compound; symmetry; functional; result
NiAu2Zn5; I4/mmm; r²SCAN; "shortest Ni–Zn bond length 2.55 Å; Zn–Zn nearest-neighbor distance 2.55 Å; shortest Au–Zn bond length 2.67 Å"
CsNaBa2I6; R3; r2SCAN+rVV10; "shortest Na–I bond length 3.28 Å; shortest Ba–I bond length 3.38 Å; shortest Cs–I bond length 3.70 Å"
KLiAg2I4; I222; r2SCAN+rVV10; "shortest Ag–I bond length 2.72 Å; shortest Li–I bond length 2.74 Å; shortest K–I bond length 3.56 Å"
K2H(BH4); Imm2; r²SCAN; "shortest B–H bond length 1.22 Å; shortest K–H bond length 2.64 Å; H–H nearest-neighbor distance 3.03 Å"
YTaNi2Sn2; Pmn2_1; r²SCAN; "shortest Ta–Ni bond length 2.42 Å; shortest Ni–Sn bond length 2.52 Å; shortest Y–Ni bond length 2.72 Å"
La2Pd3CuGe4; P-4m2; r²SCAN; "shortest Pd–Ge bond length 2.51 Å; shortest Cu–Ge bond length 2.53 Å; shortest La–Ge bond length 3.32 Å"
Ca2Ni4InSb3; P-4m2; r²SCAN; "shortest Ni–Sb bond length 2.48 Å; shortest Ni–In bond length 2.57 Å; shortest Ca–Sb bond length 3.28 Å"
Rb2SnAsH; P2_1/m; r2SCAN+rVV10; "shortest Sn–H bond length 1.85 Å; shortest Sn–As bond length 2.70 Å; shortest Rb–H bond length 2.73 Å"
WPd12In3; P4/mmm; r²SCAN; "Pd–Pd nearest-neighbor distance 2.71 Å; shortest W–Pd bond length 2.71 Å; shortest Pd–In bond length 2.78 Å"
KLi3Th2Se6; C2/m; r2SCAN+rVV10; "shortest Li–Se bond length 2.65 Å; shortest Th–Se bond length 2.76 Å; shortest K–Se bond length 3.20 Å"
Sc3Hf3MnTe2; P-62m; r²SCAN; "shortest Hf–Mn bond length 2.63 Å; shortest Hf–Te bond length 3.02 Å; shortest Sc–Mn bond length 3.02 Å"
ScZnIn; Imm2; r²SCAN; "shortest Zn–In bond length 2.64 Å; shortest Sc–Zn bond length 2.93 Å"
C32H22Cl2N2O4Pd; P-1; r2SCAN+rVV10; shortest Pd–Cl bond length 2.32 Å
K2PmPuTe4; P2/m; r2SCAN+rVV10; "shortest Pm–Te bond length 3.16 Å; shortest Pu–Te bond length 3.16 Å; shortest K–Te bond length 3.49 Å"
Gd2Ni2Sn; Cmmm; r²SCAN; "Ni–Ni nearest-neighbor distance 2.46 Å; shortest Ni–Sn bond length 2.76 Å; shortest Gd–Ni bond length 2.85 Å"
Sr2CaSbO6; C2/m; r²SCAN; "shortest Sb–O bond length 1.98 Å; shortest Ca–O bond length 2.27 Å; shortest Sr–O bond length 2.51 Å"
AgMg5S6; C2/m; r²SCAN; "shortest Mg–S bond length 2.52 Å; shortest Ag–S bond length 2.59 Å"
Rb2UO2Cl4; C2/m; r2SCAN+rVV10; "shortest U–O bond length 1.78 Å; shortest U–Cl bond length 2.67 Å; shortest Rb–O bond length 3.05 Å"
Li4Ce3Ge4; Immm; r²SCAN; "Ge–Ge nearest-neighbor distance 2.52 Å; Li–Li nearest-neighbor distance 2.61 Å; shortest Li–Ge bond length 2.66 Å; shortest Ce–Ge bond length 3.12 Å; shortest Li–Ce bond length 3.13 Å"
Zr2Au2In; P4/mbm; r²SCAN; "Au–Au nearest-neighbor distance 2.74 Å; shortest Zr–Au bond length 2.80 Å; shortest Au–In bond length 2.94 Å"
TiFeSi2; Pbam; r²SCAN; "shortest Fe–Si bond length 2.28 Å; shortest Ti–Si bond length 2.57 Å"
Na6OBr4; R-3c; r²SCAN; "shortest Na–O bond length 2.26 Å; shortest Na–Br bond length 2.87 Å"
C9H16ClCuNO8; P-1; r2SCAN+rVV10; "shortest H–O bond length 0.97 Å; shortest H–C bond length 1.08 Å; shortest C–O bond length 1.24 Å; shortest N–C bond length 1.35 Å; shortest Cu–O bond length 1.94 Å; shortest H–Cl bond length 2.05 Å"
RhBi3; Im-3; r2SCAN+rVV10; shortest Rh–Bi bond length 2.70 Å